DFT-PBEsol run on SiO2(101) (α-cristobalite, 4.9 single silanols/nm²), band of the O-H stretch of hydrogen-bonded OH bonded to Si (one mode per cell) at the reacting site after the step Ta-O-H* + HfCl4 → Ta-O-HfCl3* + HCl (earlier: TaCl5 binds at O-H and loses Cl as HCl, then H2O replaces the grafted group's Cl with OH, releasing HCl (four times)), simulation cell of 1.6 nm² (remark: not checked against measurements; the product may have lower forms) finished: out-of-plane IR intensity per cell = 240 km/mol